r2SCAN+SOC run on Bi₂Ge₃Se₆ (R3m, No. 160), conduction electrons (remark: The undoped crystal's own electrons and holes change the coefficient by 10 μV/K or more up to 10²¹ per cm³ at 300 K, up to 10²¹ at 600 K and up to 10²¹ at 900 K, and the second set's often at heavier doping and lower temperature too. Those values hang on the overlap, and on giving electrons and holes the same relaxation time. r2SCAN can close a real gap. HSE06 gives these bands no gap) finished: highest power factor over relaxation time (300 K) = 0.015 ×10¹⁰ W/(m K² s), highest power factor over relaxation time (600 K) = 0.68 ×10¹⁰ W/(m K² s), highest power factor over relaxation time (900 K) = 1.1 ×10¹⁰ W/(m K² s)
HSE06+SOC run on trititanic acid (C2/m, No. 12), holes (remark: The holes are so heavy that they may hop rather than move in bands, which the calculation assumes) finished: highest power factor over relaxation time (300 K) = 8.4 ×10¹⁰ W/(m K² s)
HSE06+SOC run on Ge₃TeSe₂ (P2₁/m, No. 11), conduction electrons finished: highest power factor over relaxation time (with a coefficient of at least 100 microvolt per K, 600 K) = 34 ×10¹⁰ W/(m K² s)
HSE06+SOC run on La₆CrO₁₂ (lanthanum chromium oxide) (R3̄, No. 148), holes (remark: The holes are so heavy that they may hop rather than move in bands, which the calculation assumes) finished: highest power factor over relaxation time (300 K) = 14 ×10¹⁰ W/(m K² s), highest power factor over relaxation time (600 K) = 15 ×10¹⁰ W/(m K² s), highest power factor over relaxation time (900 K) = 15 ×10¹⁰ W/(m K² s)
r2SCAN+SOC run on C₁₀H₁₄CuIS₂ (C2/m, No. 12), conduction electrons finished: highest power factor over relaxation time (600 K) = 6.0 ×10¹⁰ W/(m K² s), highest power factor over relaxation time (900 K) = 4.9 ×10¹⁰ W/(m K² s)
HSE06+SOC run on MgCd₄Te₅ (magnesium cadmium telluride) (R3m, No. 160), holes finished: highest power factor over relaxation time (with a coefficient of at least 100 microvolt per K, 600 K) = 11 ×10¹⁰ W/(m K² s)
r2SCAN+SOC run on MgSb2Te4 (R-3m), electrons (remark: The undoped crystal's own electrons and holes change the coefficient by 10 μV/K or more up to 10¹⁸ per cm³ at 600 K and up to 10¹⁹ at 900 K, and the second set's often at heavier doping and lower temperature too. Those values hang on the gap, and on giving electrons and holes the same relaxation time. r2SCAN usually makes a gap too narrow. HSE06 gives these bands a gap of 0.48 eV) finished: highest power factor over relaxation time (900 K) = 99 ×10¹⁰ W/(m K² s)
r2SCAN+SOC run on β-trilithium tantalate, holes finished: highest power factor over relaxation time (300 K) = 15 ×10¹⁰ W/(m K² s), highest power factor over relaxation time (600 K) = 22 ×10¹⁰ W/(m K² s), highest power factor over relaxation time (900 K) = 23 ×10¹⁰ W/(m K² s)
HSE06+SOC run on NH4La(SO4)2 (P21/m), electrons finished: highest power factor over relaxation time (300 K) = 6.6 ×10¹⁰ W/(m K² s), highest power factor over relaxation time (600 K) = 9.1 ×10¹⁰ W/(m K² s), highest power factor over relaxation time (900 K) = 8.7 ×10¹⁰ W/(m K² s)
HSE06+SOC run on Cu₃GaAl₂Se₆ (copper gallium aluminum selenide) (C2, No. 5), holes finished: highest power factor over relaxation time (with a coefficient of at least 100 microvolt per K, 300 K) = 8.8 ×10¹⁰ W/(m K² s)
r2SCAN+SOC run on BaIn₂O₄ (barium indium oxide) (P2₁/c, No. 14), holes finished: highest power factor over relaxation time (900 K) = 14 ×10¹⁰ W/(m K² s)
HSE06+SOC run on LuCOB (Cm, No. 8), holes finished: highest power factor over relaxation time (300 K) = 9.6 ×10¹⁰ W/(m K² s), highest power factor over relaxation time (600 K) = 9.8 ×10¹⁰ W/(m K² s), highest power factor over relaxation time (900 K) = 9.3 ×10¹⁰ W/(m K² s)
r2SCAN+SOC run on BaCu4As2 (R-3m), electrons (remark: The undoped crystal's own electrons and holes change the coefficient by 10 μV/K or more up to 10²¹ per cm³ at 300 K, up to 10²¹ at 600 K and up to 10²¹ at 900 K, and the second set's often at heavier doping and lower temperature too. Those values hang on the overlap, and on giving electrons and holes the same relaxation time. r2SCAN can close a real gap) finished: highest power factor over relaxation time (900 K) = 2.2 ×10¹⁰ W/(m K² s)
HSE06+SOC run on Ga₄CdAs₄S (R3m, No. 160), holes finished: highest power factor over relaxation time (300 K) = 3.7 ×10¹⁰ W/(m K² s), highest power factor over relaxation time (600 K) = 13 ×10¹⁰ W/(m K² s), highest power factor over relaxation time (900 K) = 25 ×10¹⁰ W/(m K² s)
r2SCAN+SOC run on Sr2InTaO6 (P21/c), holes finished: highest power factor over relaxation time (300 K) = 24 ×10¹⁰ W/(m K² s), highest power factor over relaxation time (600 K) = 29 ×10¹⁰ W/(m K² s), highest power factor over relaxation time (900 K) = 30 ×10¹⁰ W/(m K² s)
HSE06+SOC run on ScInO₃ (scandium indium oxide) (P6₃/mmc, No. 194), holes finished: highest power factor over relaxation time (300 K) = 52 ×10¹⁰ W/(m K² s), highest power factor over relaxation time (600 K) = 81 ×10¹⁰ W/(m K² s), highest power factor over relaxation time (900 K) = 89 ×10¹⁰ W/(m K² s)
r2SCAN+SOC run on Sr₂Ti₇O₁₆ (strontium titanium oxide) (R3̄, No. 148), conduction electrons (remark: The electrons are so heavy that they may hop rather than move in bands, which the calculation assumes) finished: highest power factor over relaxation time (600 K) = 26 ×10¹⁰ W/(m K² s), highest power factor over relaxation time (900 K) = 27 ×10¹⁰ W/(m K² s)
r2SCAN+SOC run on AgAuIn₂O₄ (silver gold indium oxide) (P6̄m2, No. 187), conduction electrons (remark: The undoped crystal's own electrons and holes change the coefficient by 10 μV/K or more up to 10²⁰ per cm³ at 300 K, up to 10²⁰ at 600 K and up to 10²⁰ at 900 K, and the second set's often at heavier doping and lower temperature too. Those values, of which some even have their sign reversed, hang on the overlap, and on giving electrons and holes the same relaxation time. r2SCAN can close a real gap. HSE06 gives these bands a gap of 0.59 eV) finished: highest power factor over relaxation time (900 K) = 5.1 ×10¹⁰ W/(m K² s)
r2SCAN+SOC run on lithium strontium orthosilicate (P3₁21, No. 152), holes (remark: The holes are so heavy that they may hop rather than move in bands, which the calculation assumes) finished: highest power factor over relaxation time (300 K) = 8.9 ×10¹⁰ W/(m K² s), highest power factor over relaxation time (600 K) = 13 ×10¹⁰ W/(m K² s), highest power factor over relaxation time (900 K) = 13 ×10¹⁰ W/(m K² s)
HSE06+SOC run on LiCaN (Pnma), holes finished: highest power factor over relaxation time (300 K) = 18 ×10¹⁰ W/(m K² s), highest power factor over relaxation time (600 K) = 37 ×10¹⁰ W/(m K² s), highest power factor over relaxation time (900 K) = 42 ×10¹⁰ W/(m K² s)
HSE06+SOC run on intermetallic SrMg₅Bi₄ (P3̄m1, No. 164), holes finished: highest power factor over relaxation time (900 K) = 14 ×10¹⁰ W/(m K² s)
HSE06+SOC run on cubic hafnium diphosphate (Pa3̄, No. 205), holes (remark: The holes are so heavy that they may hop rather than move in bands, which the calculation assumes) finished: highest power factor over relaxation time (300 K) = 9.7 ×10¹⁰ W/(m K² s), highest power factor over relaxation time (600 K) = 9.2 ×10¹⁰ W/(m K² s), highest power factor over relaxation time (900 K) = 9.7 ×10¹⁰ W/(m K² s)
r2SCAN+SOC run on magnesium ultraphosphate (P2₁/c, No. 14), holes (remark: The holes are so heavy that they may hop rather than move in bands, which the calculation assumes) finished: highest power factor over relaxation time (300 K) = 11 ×10¹⁰ W/(m K² s), highest power factor over relaxation time (600 K) = 14 ×10¹⁰ W/(m K² s), highest power factor over relaxation time (900 K) = 13 ×10¹⁰ W/(m K² s)
HSE06+SOC run on CsReF8 (P4/nmm), holes (remark: The holes are so heavy that they may hop rather than move in bands, which the calculation assumes) finished: highest power factor over relaxation time (300 K) = 2.4 ×10¹⁰ W/(m K² s), highest power factor over relaxation time (600 K) = 1.5 ×10¹⁰ W/(m K² s), highest power factor over relaxation time (900 K) = 1.3 ×10¹⁰ W/(m K² s)
r2SCAN+SOC run on Na14Cd2O9 (P-3), holes (remark: The holes are so heavy that they may hop rather than move in bands, which the calculation assumes) finished: highest power factor over relaxation time (300 K) = 5.9 ×10¹⁰ W/(m K² s), highest power factor over relaxation time (600 K) = 7.3 ×10¹⁰ W/(m K² s), highest power factor over relaxation time (900 K) = 7.6 ×10¹⁰ W/(m K² s)
HSE06+SOC run on tripotassium hydrogen diselenate (C2/c, No. 15), holes finished: highest power factor over relaxation time (900 K) = 9.0 ×10¹⁰ W/(m K² s)
r2SCAN+SOC run on Al₅C₃N (P6₃/mmc, No. 194), conduction electrons finished: highest power factor over relaxation time (300 K) = 9.2 ×10¹⁰ W/(m K² s), highest power factor over relaxation time (600 K) = 27 ×10¹⁰ W/(m K² s), highest power factor over relaxation time (900 K) = 46 ×10¹⁰ W/(m K² s)
HSE06+SOC run on YbPo (Fm3̄m, No. 225), holes finished: highest power factor over relaxation time (300 K) = 3.4 ×10¹⁰ W/(m K² s), highest power factor over relaxation time (600 K) = 8.8 ×10¹⁰ W/(m K² s)
HSE06+SOC run on CaB₂S₃O₁₃ (P2₁/m, No. 11), conduction electrons finished: highest power factor over relaxation time (300 K) = 4.1 ×10¹⁰ W/(m K² s), highest power factor over relaxation time (900 K) = 17 ×10¹⁰ W/(m K² s)
r2SCAN+SOC run on Ca₂BN₂Cl (Pnma, No. 62), conduction electrons finished: highest power factor over relaxation time (600 K) = 19 ×10¹⁰ W/(m K² s)
HSE06+SOC run on LiCa2SiN3 (P21/c), holes finished: highest power factor over relaxation time (600 K) = 19 ×10¹⁰ W/(m K² s)
HSE06+SOC run on Ga₄AlSb₅ (gallium aluminum antimonide) (R3m, No. 160), holes finished: highest power factor over relaxation time (900 K) = 26 ×10¹⁰ W/(m K² s)